DFT results

1. tetragonal SnO2 (P42/mnm) with 6.25% of the Sn atoms replaced by Nb (1.7×10²¹ cm⁻³), periodic array of neutral dopants, at the undoped r2SCAN lattice, no spin-orbit coupling: HSE06 on r2SCAN geometries (remark: this method missed its lab check; other states lie between the host-like edges) calculated change in the band gap on doping (between the host-like band edges) 0.246 eV
2. Ce-doped β-Ga2O3 (C2/m, 8.33% of Ga sites substituted, 3.2×10²¹ cm⁻³), periodic array of neutral dopants, site beside 6 O, at the undoped r2SCAN lattice, no spin-orbit coupling: r2SCAN meta-GGA (remark: the same calculation in HSE06 missed its lab check; dopant states pin the Fermi level, so the carrier count is an estimate) calculated change in the band gap on doping (between the host-like band edges) 0.357 eV